Compound  Space group  System  Functional  Remark  Result  observed
rhombohedral ScNbC2  #166  (0001) plane strained biaxially by +1%, remaining dimensions unchanged  vdW-DF-C09  -  calculated band gap E_g 0.00 eV  -
trigonal ZrHf2S4Se2  #156  biaxially strained by +0.5% in the (0001) plane  PBE0  -  calculated band gap E_g 1.89 eV  -
cubic ordered Ba0.5Sr0.5TiO3  #225  -  DFT (LDA)  -  lowest zone-center optical phonon frequency (negative if imaginary) -73.34 cm⁻¹  -
monoclinic Si5Ge7  #5  -  DFT (LDA)  doubtful  directional harmonic mean hole mass ⟨1/m_h*⟩⁻¹ 0.357 m0  -
PbHgSe2  -  sheet, in-plane ε_xx = ε_yy = +1.5%  PET-MAD-S 1.6 (machine-learned potential)  without LO-TO splitting  ω_max(Γ) 169 cm⁻¹  -
D022 TiAl3  #139  under 1.5 GPa  DFT (r2SCAN)  -  DOS within ~0.2 eV of E_F 0.395 states/eV per atom; average Fermi velocity 5.072 10⁵ m/s  -
orthorhombic FeNiB2  #38  applied [001]–[010] shear of +2.25%  WC  -  calculated band gap E_g 0.00 eV  -
MoWS2Te2  -  sheet  PBE+rVV10L  doubtful  electron affinity (EA) 3.24 eV  -
ErNi4Au  F-43m  -  DFT-PBEsol  -  formation energy -0.33 eV per atom  -
orthorhombic PtNiGeSi  #31  -1.5% strain applied along the [010] axis  DFT-PBEsol  -  maximum distance from Ni to its first-shell neighbors 2.949 Å; mean ε_trans 0.623 %  -
monoclinic MoReP2Cl2  #8  biaxially strained by -3% in the (100) plane  PBE+D3(BJ)  -  DOS within ~0.2 eV of E_F 0.485 states/eV per atom; strain energy per atom 21.81 meV atom⁻¹; mean in-plane stress (negative in compression) -6.740 GPa  -
cubic Ni  #225  spin-unpolarized  DFT-PBE  -  total energy relative to the FM-initialised calculation 58.73 meV per Ni atom  -
rhombohedral NiCu  #166  -  SCAN  -  DOS within ~0.2 eV of E_F 0.788 states/eV per atom; average Fermi velocity 3.749 10⁵ m/s; spin polarization around the Fermi energy -60.47 %; highest spin magnetic moment among all atomic sites 0.700 μ_B  -
CrSi2  P6422  at 3 GPa  DFT-PBE  -  volume strain ε_V -1.470 %  -
tetragonal YOCl  #129  -  hybrid DFT (HSE06)  -  calculated minimum vertical band gap 6.553 eV  -
tetragonal BaNi2PAs  #99  ferromagnetic configuration  TPSS  -  net magnetic moment μ 0.10 μB/atom  -
orthorhombic ordered Sn0.75Si0.25O2  #65  +1% strain applied along the [001] axis  rigid-ion Morse (force field)  -  cell volume per atom 11.0 Å³/atom  -
tetragonal SrBr2  #136  -  vdW-DF-C09  -  lowest zone-center optical phonon frequency (negative if imaginary) -42.99 cm⁻¹  -
tetragonal TiCo2Al  #123  (110) plane strained biaxially by +3%, remaining dimensions unchanged  EAM (force field)  -  strain energy per atom 15.55 meV atom⁻¹; mean in-plane stress (negative in compression) 5.317 GPa  -
orthorhombic ScNbSi2  #38  at the lattice parameters of ScNbGe2  DFT-PBEsol  -  DOS within ~0.2 eV of E_F 0.624 states/eV per atom; average Fermi velocity 3.544 10⁵ m/s  -
tetragonal Fe6CoPd5  #123  -  MACE-MPA-0 (machine-learned potential)  -  formation energy -0.02 eV per atom  -
KTaO3  Pm-3m  -3.6% biaxial strain in the (001) plane, other dimensions held  DFT-PBEsol  -  electron band mass 0.37 m0  unstrained KTaO3 (perovskite, Pm-3m): electron mass 0.8 m_e (density-of-states, Seebeck coefficient)
tetragonal HfSiO4  #119  biaxially strained by +0.75% in the (001) plane  DFT (LDA)  -  ε_⊥ (normal to the (001) plane) -0.710 %  -
rock-salt LiCl  -  biaxially strained by +0.8% in the (110) plane  rSCAN  -  electron band mass 0.47 m0  -